Simulation summary

Within ωB97X-D3(BJ), the homogeneous gas reaction in which TiHCl3 and AlH3 swap ligands to yield TiH2Cl2 and AlH2Cl is found to have a length of the reacting Ti–Cl bond in the first reactant of 2.16 Å, a Ti–Cl Mayer bond order in the first reactant (reacting bond) of 1.17, a Hirshfeld charge q_Ti in reactant 1 of 0.44 e, an Al–H bond length (reacting bond, second reactant) of 1.59 Å, a Mayer bond index for the Al-H bond that reacts in the second reactant of 0.95 and a Hirshfeld partial charge on the Al atom of the second reactant of 0.49 e. A C atom (in C11H20O2; bonded to O and 2 C, and to N of the surface) of reacted 2,2,6,6-tetramethyl-3,5-heptanedione (enol) (inserted into a surface Si-N bond) on amorphous Si3N4 (NH2: 4.3 nm⁻², NH: 4.3 nm⁻²) (adsorbate coverage of 0.43 per nm²) was studied in r2SCAN ΔSCF on r2SCAN+rVV10 geometries (remark: not checked against measurements; one small patch, and a learned potential made the glass; the surface is metastable, as it has a lower form; other products may be lower), where its core-level C 1s binding-energy shift (relative to C bonded to O and 2 C in gaseous Hthd, 1.25, 1.43 and 1.53 Å from its heavy neighbours) equals -1.13 eV, its initial-state part of the C 1s shift (relative to C bonded to O and 2 C in gaseous Hthd, 1.25, 1.43 and 1.53 Å from its heavy neighbours) equals -0.08 eV and its final-state (screening) part of the C 1s shift (relative to C bonded to O and 2 C in gaseous Hthd, 1.25, 1.43 and 1.53 Å from its heavy neighbours) equals -1.05 eV. Within DFT (r2SCAN), a freestanding nanowire (growth direction [100], diameter 0.78 nm) of Mo3Si (space group Pm-3n, cubic) (longitudinal transport at 300 K, one 16-atom Mo12Si4 unit per period, from projections onto atom-centered spheres) (remark: magnetic here, unlike the bulk, perhaps spuriously) is found to have a G_undercoordinated/G_total (ballistic) of 88.0 %. Within HISS, N on O's site in hexagonal La2O3 (space group P-3m1) (net spin 0 μB at charge +7 and 1 μB at charge +6, in a metastable form at charge +7) (remark: it has rearranged away from the named sites; a lower electronic state was found; one charge is never the lowest (negative U); an unsure charge correction; such values missed their lab check) is found to have a Franck–Condon shift dFC in charge state +7, from the geometry of charge state +6 of 1.63 eV, a Huang–Rhys factor in charge state +7, starting from the geometry of charge state +6 of 43, an effective phonon energy ħΩ in charge state +7, along the +7/+6 configuration coordinate of 34 meV, a Franck–Condon shift dFC in charge state +6, from the geometry of charge state +7 of 1.72 eV, a Huang–Rhys factor in charge state +6, starting from the geometry of charge state +7 of 44 and an effective phonon energy ħΩ in charge state +6, along the +7/+6 configuration coordinate of 36 meV. Within DD-PBE0 on HSE06 geometries, a defect pair of Mn replacing Ga and In replacing Ga in wurtzite GaN (space group P63mc, hexagonal) (charge 0, spin 2, about Cs symmetry, nucleus: Ga with 4 N at 1.92 to 1.96 Å, 3.22 Å from the atom with the most spin, mean of 2 alike) is found to have an e²qQ/h for ⁶⁹Ga of 3.19 MHz and a net unpaired spin inside the atomic Voronoi polyhedron of 0.013 electrons. An O atom (bonded to 1 Ga and 2 Zn; 1.74 Å from the defect) at interstitial H (charge -1; as a hydroxyl; nearest metals Zn at 2.5 Å, Zn at 2.6 Å, Ga at 2.6 Å, Zn at 2.7 Å and Zn at 3.0 Å) in amorphous In-Ga-Zn oxide (In:Ga:Zn = 5:1:6) was studied in DFT (r2SCAN) (remark: not checked against measurements; a learned potential made the glass; it may ionize in a larger cell; metals trap two of the electrons, and in HSE06 such forms are almost never as stable as charge +1; includes a lasting rearrangement of the glass; without the cell's charged background, about 0.2 eV higher per unit of positive charge; with the core hole its sign may differ), where its initial-state O 1s core-level shift (CLS) from the mean O binding energy in the defect-free film equals 0.27 eV and its O 1s BE shift (initial state only, same atom, defective minus pristine) equals 0.26 eV. The band of the rock of CH3 bonded to Si (the 2nd highest in wavenumber of 3 such; 2 modes per cell) at the reacting site before the step O-SiMe3* + Al2Me6 → O-Al2Me5* + SiMe4 (earlier: SiMe3(NMe2) binds at O-H and loses NMe2 as HNMe2) on hydroxylated α-Al2O3(0001), with 15.3 bridging OH per nm² (1.4 nm² cell) was studied in rev-vdW-DF2 (remark: not checked against measurements), where its infrared band strength per cell for out-of-plane polarisation equals 2.8 km/mol. Within BEEF-vdW on rev-vdW-DF2 geometries, an ordered monolayer of the sulfonic acid C18H38O3S (R-SO3H → RSO3* + ½ H2, R = octadecyl) on bare (111)-oriented platinum surface (remark: this kind of calculation missed its lab check; at one density or more, includes a rearrangement of the surface) is found to have an energetically most favorable coverage on a per-molecule basis (out of 3.75, 4.28 and 5) of 3.75 molecules/nm². An In atom (bonded to 6 O; to 5 O without the defect; 3.45 Å from the defect) at interstitial H (charge -1; as a hydroxyl; nearest metals Ga at 2.4 Å, In at 2.5 Å, In at 2.7 Å, In at 2.9 Å and In at 3.0 Å) in a-In-Ga-O (cation ratio In:Ga = 2:1) was studied in LAK on r2SCAN geometries (remark: such values missed their lab check, which had only other elements; a learned potential made the glass; the structure isn't a minimum in HSE06; it may ionize in a larger cell; metals trap two of the electrons, and in HSE06 such forms are almost never as stable as charge +1), where its C_Q (e²qQ/h) of ¹¹⁵In equals -405 MHz. Within HSE06 on r2SCAN+rVV10 geometries, rock-salt Al0.75Sc0.25N co-doped with 4.17 at.% Zn and 4.17 at.% Si (cation basis) (zero stress, one Al32Sc12Si2Zn2N48 special quasirandom structure (SQS)) (remark: the same calculation in r2SCAN+rVV10 missed its lab check) is found to have a relative energy with respect to the wurtzite phase of 207.2 meV per formula unit. A primary F recoil in AlF3 (α-AlF3, 2-fold coordinated by Al, 176-atom supercell at 0 K, recoil along [-0.58 -0.37 0.94 1], 82° from the nearest bond direction, impact parameter 0.9 Å to the F atom 2.8 Å ahead, single trajectory at 18.8 eV recoil energy) was studied in HSE06 on r2SCAN geometries (remark: not checked against measurements), where its E_stored (relaxed defect configuration) equals 5.36 eV. The removal of one surface atom as H2O(g) on HCl-dosed hydroxylated m-ZrO2(001), 7.5 bridging OH/nm² before dosing and 3.7 HCl/nm² adsorbed (cell area 1.07 nm²) was studied in rev-vdW-DF2//r2SCAN+rVV10 (remark: not checked against measurements; an upper bound), where its energy of removal at the most favourable site found, using surface ligands where any are needed equals 1.30 eV. The reaction O-H* + AlMe3 → O-AlMe2* + CH4 (first ligand exchange) on α-cristobalite SiO2(101) surface with OSiMe3 and OH densities of 2.4 and 2.4 nm⁻² (simulation cell of area 1.63 nm²) was studied in transition-state theory on r2SCAN+rVV10 (remark: this method missed its lab check on barriers), where its log_10 r for barrier crossing from the gas phase (r in s⁻¹ per unoccupied site, p = 1 Torr, T = 200 °C) equals 3.9, its log_10 r for barrier crossing from the gas phase (r in s⁻¹ per unoccupied site, p = 1 Torr, T = 300 °C) equals 3.0, its log_10 r for barrier crossing from the gas phase (r in s⁻¹ per unoccupied site, p = 1 Torr, T = 400 °C) equals 2.4, its log10 of the first-order rate constant in s⁻¹ for barrier crossing from the adsorbed state at 100 °C equals 6.0, its log10 of the first-order rate constant in s⁻¹ for barrier crossing from the adsorbed state at 200 °C equals 7.2 and its log10 of the first-order rate constant in s⁻¹ for barrier crossing from the adsorbed state at 300 °C equals 7.9. Within r2SCAN ΔSCF on r2SCAN+rVV10 geometries, a C atom (in C11H25HfN3; bonded to H, 2 C and Hf; one of 5 alike) of reacted HfCp(NMe2)3 (turned into C11H25HfN3 (with H2 from the slab, on O)) on β-phase Ga2O3 (010) facet with a hydroxyl layer of 5.8 terminally bound and 5.8 bridge-bonded OH per nm² (adsorbate coverage of 0.73 per nm²) (remark: its lab check passed, but had no case like this; other products may be lower) is found to have a BE(C 1s) relative to E_vac of the surface prior to adsorption (single-line experimental calibration) of 289.98 eV. Within RPBE//rev-vdW-DF2, the reaction AlH2I* → AlHI* + H* on Al/Cu-terminated η2-CuAl(001) (axes b < c < a) (remark: a lower path, on which other bonds change too, may exist; the barrier may be too low, as DFT didn't follow the whole path) is found to have an activation energy from the adsorbed reactant of 0.94 eV and a saddle-point energy with respect to the gaseous reactant of -0.75 eV. A defect pair of Si replacing In and F replacing O in bixbyite In2O3 (charge +2, C1 symmetry, local vibrational mode: the 3rd highest of 5) was studied in DFT (r2SCAN), where its modal KE fraction (O neighbour, 1.70 Å from defect Si) equals 0.32, its KE(defect Si)/KE(mode) equals 0.31, its modal KE fraction (O neighbour, 1.69 Å from defect Si) equals 0.28 and its angle between ⟨100⟩ and the displacement of the defect Si atom equals 13 deg. Within r2SCAN on HSE06 geometries, Cr replacing Si in sinoite (Si2N2O) (charge 0, spin 1, about C1 symmetry, nucleus: Si with 1 O at 1.62 Å and 3 N at 1.71 to 1.73 Å, 2.98 Å from the atom with the most spin, mean of 3 alike) (remark: the isotropic part lacks core polarization) is found to have an isotropic hyperfine constant a(²⁹Si) of -11.8 MHz and a ²⁹Si anisotropic HFCC A_aniso (A∥ = A_iso + 2A_aniso) of -1.02 MHz. Within hybrid DFT (HSE06), Co at an interstitial site in ceria (CeO2) (space group Fm-3m, cubic) (each chemical potential set to the energy per atom of the pure element) (remark: a lower state may be missing; a hybrid suits this metal reservoir poorly; not checked against measurements) is found to have a formation energy with the Fermi level at midgap of -0.65 eV, a preferred defect charge q with the electron chemical potential at mid-gap of 2 e, a formation energy (charge +4, Fermi level at VBM) of -5.69 eV, a formation energy (charge +2, Fermi level at VBM) of -4.28 eV and a formation energy (charge +1, Fermi level at VBM) of -1.09 eV. Within ωB97M-V/SMD//B3LYP-D4 with 12 explicit outer waters, the aqueous [VO(NH3)(OH)(H2O)3]⁺ ion (octahedrally coordinated, doublet spin state) is found to have a total charge on the outer waters from IAO population analysis of 0.30 e. Within r2SCAN with half a core hole, an O atom (neighbours Ga at 1.86 Å (which has 4 O), Zn at 1.99 Å (4 O), In at 2.04 Å (4 O)) in In-Ga-Zn oxide (amorphous, 3:2:1 metal atomic ratio) (sample 5, generated by quenching, no defect introduced, smeared by 1 eV, energy axis anchored to the peak position measured for ZnO) (remark: not checked against measurements; a learned potential made the glass) is found to have an O K-edge absorption cross section at the 1st of 4 peaks of 0.88 Mb, an O K-edge XAS intensity at the top of peak 2 of 4 (as a cross section) of 1.08 Mb, an O K-edge XANES peak cross-section (peak 3 of 4) of 0.58 Mb and an absolute height of the 4th of 4 oxygen K-edge XAS peaks of 0.49 Mb. Within r2SCAN+rVV10//rev-vdW-DF2, the reaction Hf(N(CH3)2)2(NH2)(Cp)* + H* → Hf(N(CH3)2)(NH2)(Cp)* + HN(CH3)2* on Hf/N-terminated HfN(100) (remark: the same calculation in rev-vdW-DF2 missed its lab check; a much lower path may exist) is found to have an E_act vs. separately adsorbed reactants of 2.24 eV. the aqueous conversion of [TiO(C2H3O2)2(OH)2]²⁻ (distorted octahedral, singlet, ligand bound by 3 carboxyl O) to [TiO(C2H3O2)2(OH)2(H2O)]²⁻ (octahedral, singlet, ligand bound by 2 carboxyl O) (balanced by liquid water; ligand, in any protonation state: acetate) was studied in ωB97M-V/SMD//B3LYP-D4 with no outer waters (remark: not checked against measurements), where its standard-state Gibbs free energy change (25 °C) equals 5.6 kJ mol⁻¹. CH3CH(CH3)OH adsorbed on the MeCp-precovered Ru(0001) surface (1.9 MeCp/nm²) (A = 1.59 nm²) was studied in rev-vdW-DF2 (remark: this method missed its lab check on clean surfaces), where its adsorption energy, with more negative values meaning stronger binding equals -0.80 eV. Within r2SCAN+rVV10 on r2SCAN geometries, the recoil ejection of Hf from the surface of a-HfO2, initially bare, with O swapped for 2 Br at 0.8 nm⁻² (kick along the outward normal to Hf, 5 Hf-O and 1 Hf-Br bonds to the surface, 1.65 Å below the highest atom, 1.19 nm² cell at 0 K) (remark: not checked against measurements; a learned potential made the glass) is found to have an energy required to fully detach neutral Hf without re-optimisation of any atomic positions of 23.89 eV. a parallel-plate capacitor of wurtzite-type Al0.67Sc0.33N(0001) with both Mo(110) plates grounded (8 cation planes thick, ordered alloy with zigzag chains of the rarer cation, bcc Mo strained to fit the film, abrupt single-domain model, with Al in place of all the outermost cations at its top interface, polarized away from the top interface) was studied in RPBE on r2SCAN+rVV10 geometries (remark: not checked against measurements), where its Φn(top interface) − Φn(stoichiometric top interface) equals -0.08 eV. The band of the rock of CH3 bonded to N (the highest in wavenumber of 4 such; one mode per cell) at the reacting site after the step SiMe3(NMe2) → SiMe3* + NMe2* on Mo(110) with no preadsorbed species (simulation cell of 1.1 nm²) was studied in rev-vdW-DF2 (remark: not checked against measurements; the product may have lower forms), where its infrared band strength per cell for out-of-plane polarisation equals 3.5 km/mol. Within DFT (r2SCAN), a defect pair of the Cu vacancy and N at an interstitial site in CuAl2 (space group I4/mcm, tetragonal) (remark: not checked against measurements) is found to have a formation energy above that of the most favorable N site, at the Cu-rich extreme where the formation energy of a native defect falls to zero of 1.08 eV, a formation energy above that of the most favorable N site, at the Al-rich extreme where the formation energy of a native defect falls to zero of 0.19 eV and a relative formation energy of N (most stable site = 0) at chemical potentials midway between the two limits of 0.64 eV. Within HSE06 on r2SCAN geometries, an O atom (bonded to 3 Ga; 3.82 Å from the defect) at interstitial H (charge -1; as a hydroxyl; nearest metals Ga at 2.4 Å, Zn at 2.5 Å, Zn at 2.5 Å, Ga at 2.6 Å and Ga at 2.7 Å) in a-Ga-Zn-O (cation ratio Ga:Zn = 5:1) (remark: such values missed their lab check; a learned potential made the glass; metals trap two of the electrons; includes a lasting rearrangement of the glass) is found to have a ¹⁷O quadrupolar coupling constant C_Q of 5.51 MHz. V,N-codoped t-ZrO2 (P42/nmc) with 6.25% V on the cation sublattice and 3.12% N on the anion sublattice (zero stress, one Zr30V2O62N2 special quasirandom structure (SQS)) was studied in DFT (LDA) (remark: not checked against measurements), where its shortest pseudocubic lattice parameter equals 5.028 Å, its bpc (apc ≤ bpc ≤ cpc) equals 5.028 Å and its longest pseudocubic axis equals 5.128 Å. A recoiling O atom in MgO (space group Fm-3m) (bonded to 6 Mg, 184-atom cell at 0 K, kicked along [0.63 1 -0.58], 40° from pointing at a bonded neighbour, on a line that passes 0.9 Å from the Mg atom 3.5 Å ahead, one trajectory after a recoil of 81 eV) was studied in r2SCAN molecular dynamics, where its E_pot(t = 312.9 fs) − E_pot(perfect crystal) equals 24.57 eV. Within G0W0@ωB97X-D3(BJ)//ωB97X-D3(BJ), gaseous InH(OH) (name: hydrido(hydroxo)indium) (remark: not checked against measurements) is found to have an electron binding energy of occupied level 7, numbered downward from the highest with degenerate levels taken together of 15.7 eV, an electron binding energy of occupied level 8, numbered downward from the highest with degenerate levels taken together of 24.7 eV, an electron binding energy of occupied level 9, numbered downward from the highest with degenerate levels taken together of 25.0 eV and an electron binding energy of occupied level 10, numbered downward from the highest with degenerate levels taken together of 29.5 eV. Within TASK, near-interfacial V_O in an amorphous La2O3/HfO2 bilayer, both layers amorphous (5.2 Å from interface 2 in a-HfO2, coordinated by 3 Hf) (remark: one site in one model; a metastable level in HSE06; includes a wider rearrangement of the stack; not converged with the cell's size; a lower structure may be missing; the same calculation in HSE06 missed its lab check) is found to have a (+2/+1) charge transition level above the VBM of amorphous La2O3 of 3.62 eV.